First-principles data

S-doped (112̄3)[11̄00] symmetric tilt GB in hcp Ru, Γ = 1/0.83 atoms/nm²
functional: PBEsol
remark: the same calculation in r2SCAN missed its lab check
solute segregation energy to the lowest-energy site from a substitutional site in bulk Ru (negative if bound): -2.15 eV